When Nb2BAs [P63/mmc] is calculated with r²SCAN, the r2SCAN electron-phonon resistivity at 300 K in the lowest-resistivity direction is 20.33 μΩ-cm, the r2SCAN electrical resistivity anisotropy ratio (max/min) is 2.21, the phonon-limited resistivity at 77 K from the Ziman formula (r2SCAN) is 2.96 μΩ-cm, the r2SCAN phonon-limited TCR at 300 K is 0.43 % per K, the Drude momentum relaxation time at T = 300 K calculated with r²SCAN is 15.8 fs and the unscreened plasma frequency ωp from the r²SCAN functional is 3.11 eV. We ran r2SCAN+rVV10 on KBCN [Ima2] and found that its calculated Eg (direct) is 0.24 eV. When CsIrS2 [R-3m] (temperature: 300) is calculated with Boltzmann equation in PET-MAD, on a structure that the potential relaxed and DFT didn't, the mean phonon thermal conductivity κph at 300 K from the Peierls-Boltzmann equation with a learned interatomic potential is 4.26 W/m·K, the largest principal value of the lattice thermal conductivity tensor at 300 K (machine learning interatomic potential, phonon BTE) is 5.81 W/m·K, the lattice thermal conductivity along the least conductive direction at 300 K (BTE, machine-learned potential) is 1.18 W/m·K, the max-to-min anisotropy ratio of the phonon thermal conductivity at 300 K from BTE calculations with a machine-learned force field is 4.94, the isotropic average of κl at 300 K in the absence of isotopic disorder (MLFF-based Boltzmann transport calculation) is 4.29 W/m·K and the average phonon linewidth-to-frequency ratio at 300 K from the Boltzmann transport equation with a machine-learned interatomic potential is 3.6 %. When Nb3AsSe3 [P63/m] is calculated with r²SCAN, the transport spin polarization (negative if minority spins dominate) is 0.0 %, the minimum plasma energy ħω_p over all directions is 1.37 eV, the maximum plasma frequency over all directions is 2.47 eV, the ρλ is 36.3 10⁻¹⁶ Ω m², the minimum ρλ over the transport axes is 20.4 10⁻¹⁶ Ω m² and the ρλ along the worst axis is 59.4 10⁻¹⁶ Ω m². When Mo3P5 [P-6m2] is calculated with PBEsol, the fully quasi-harmonic average linear thermal expansivity at 300 K using the PBEsol functional is 4.6 ppm/°C and the fraction of the positive thermal expansion canceled by negative-Grüneisen modes at 300 K (PBEsol) is 0.0 %. We ran r2SCAN+rVV10 on Ba2NiH6 [C2/m] and found that its formation energy from the elements is -0.48 eV/atom. When ZnCo(PO4)(OH) [P-1] is calculated with r2SCAN+U, the formation energy from the elements is -1.92 eV/atom. When Y2MgTe2 [P4/nmm] (wavelength: 633, thickness: 10) is calculated with PBEsol, the minimum plasma frequency over polarization directions is 1.20 eV, the power reflection coefficient at 633 nm is 49 %, the plasmonic figure of merit −ε′/ε″ at 633 nm is 0.01, the lightness in CIE L*a*b* colour space is 72, the CIE a* is -2 and the b* is 12. When YNi2P2 [I4/mmm] is calculated with r²SCAN, the lowest principal resistivity ρ_min at 300 K (phonon scattering only) is 13.40 μΩ-cm, the ρ_max/ρ_min over crystal directions is 1.54, the phonon-limited resistivity at 77 K from the Ziman formula (r2SCAN) is 2.21 μΩ-cm, the r2SCAN phonon-limited TCR at 300 K is 0.38 % per K, the Drude momentum relaxation time at T = 300 K calculated with r²SCAN is 15.6 fs and the unscreened plasma frequency ωp from the r²SCAN functional is 4.23 eV. When Rb3Au3P2 [R-3m] is calculated with PBEsol, the average volume per atom is 28.2 Å³ per atom. We ran an independent-particle absorption spectrum (r2SCAN, shifted to HSE06's gap) on CaBe2P2 [P-3m1] and found that its IPA optical dielectric constant is 8.38, its independent-particle birefringence Δn in the long-wavelength limit is 0.125, its zero-frequency IPA refractive index n(0) is 2.90, its spread in the absorption edge across light polarizations is 0.07 eV and its calculated optical absorption edge minus bandgap is 1.18 eV. We ran r²SCAN on K2ZrSb2O6 [R-3m] and found that its calculated Eg (direct) is 3.72 eV.